Simulation summary

Formula & Space group & experiment & Functional & Incompressibility [GPa] \\
\hline
strontium silicide SrSi$_{2}$ & P$\bar{3}$m1 & SrSi2 (SrSi2 type, P4332): bulk modulus 50.3 GPa & GGA-PBE & 55 \\
aluminum boride AlB$_{2}$ & P6/mmm & bulk modulus 170 GPa & r²SCAN & 193 \\